Calculated properties

Within DFT (PBEsol), CdCrMnO4 [C2/c] (shear strain of +1.8% between the [100] and [010] directions) is found to have a largest spin moment on one atom of 3.542 μB, an energy relative to the unstrained cell of 0.705 meV/atom and a shear stress of 1.098 GPa.
Within SevenNet-l3i5 (machine-learned potential), CSi11 [P3m1] is found to have a volume of 18.8 Å³/atom.
Cd4S2TeSe [Amm2] was studied in DFT (PBEsol), where its formation energy equals -0.51 eV/atom.
Within PET-OMAD-S (machine-learned potential), HgZnGaP2 [P2/m] is found to have a formation energy of 0.09 eV/atom.
beta-quartz GeO2 [P6_222] was studied in r2SCAN meta-GGA, where its mean electron effective mass equals 0.39 m_e.
In experiments on SrTiO3 (Pm-3m), the formation enthalpy is -1672.4 kJ/mol, or -3.4666 eV/atom (298 K). SrTiO3 [P4mm] was studied in DFT (PBE), where its formation energy equals -3.16 eV/atom.
Within PBE+D3(BJ), HfSnP2I2 [Pm] (-2% (100) biaxial strain) is found to have a lattice constant a of 6.194 Å, a lattice constant b of 3.797 Å, a lattice constant c of 6.884 Å, a density of 6.290 g/cm³, a mean distance to the nearest neighbour of 2.668 Å and a shortest distance from P to its first shell of neighbours of 2.535 Å.
Within GFN1-xTB (tight binding), TiSi5N8 [I-4] (at 9 gigapascals) is found to have a volume of 10.0 Å³/atom.